1. low-density non-crystalline InGaZnO4 (mass density 5.53 g/cm³), O atom (bonded to 1 In, 2 Ga and 1 Zn; 3.81 Å from the defect) at interstitial H (charge +1; as a hydroxyl; nearest metals Ga at 2.3 Å, Zn at 2.6 Å, Zn at 2.7 Å, Ga at 2.9 Å and In at 3.1 Å): HSE06 on r²SCAN geometries (remark: such values missed their lab check; a learned potential made the glass; the sign means little, as η is near 1) NQCC C_Q for ¹⁷O -2.53 MHz